Computed values

Crystal & Case & Theory & Remark & ⁷¹Ga quadrupole coupling constant (C_Q) [MHz] \\
\hline
a-InGaZnO (In:Ga:Zn = 2:2:1) & Ga atom (bonded to 4 O at 1.79 to 1.88 Å), non-defective cell, melt-quench realization 4 & LAK on r2SCAN geometries & such values missed their lab check; a learned potential made the glass; the sign means little, as η is near 1 & -16.6 \\
a-InGaZnO$_{4}$ (low density, 4.75 g/cc) & Ga atom (bonded to 4 O; 3.83 Å from the defect) at an O vacancy holding one H (charge -1; as H on metal; the missing O was bonded to 2 In and 1 Ga; nearest metals Ga at 1.8 Å, In at 2.2 Å, Zn at 2.7 Å, Ga at 3.0 Å and In at 3.2 Å) & HSE06 on r2SCAN geometries & such values missed their lab check; a learned potential made the glass; it may ionize in a larger cell; metals trap two of the electrons, and in HSE06 such forms are almost never as stable as charge +1 & -10.4 \\